Computed values

GaBr2I (C2/m) / DFT-LDA / hole mass (harmonic mean over directions) 2.180 m_e / shear modulus (Hill average) 4.97 GPa / Young's modulus (Hill average) 12.90 GPa / Poisson's ratio (Hill average) 0.297